Calculated properties

Formula  Symmetry  Theory  Remark  Enthalpy of formation [eV/atom]
In2GeSiO7  Cm, #8  PBE+D3  doubtful: it includes the strain energy of another functional's geometry  -1.94
Co3NiGeSi3  R3  PET-OMat-S (machine-learned potential)  -  -0.46